r²SCAN with HSE06 band edges gives B on C's site in SiC [P63mc] (site 2a at 0 0 0.17, in the growth that favours it most) an E<sub>form</sub> (E<sub>F</sub> at midgap) of 1.48 eV. r²SCAN with HSE06 band edges predicts that a Na self-interstitial (Na<sub>i</sub>) in sodium orthoplumbate (Na<sub>4</sub>PbO<sub>4</sub>) [P-1, #2] (in the growth that favours it most) (remark: further charges may be stable) has an E<sub>form</sub> (E<sub>F</sub> at midgap) of -0.21 eV.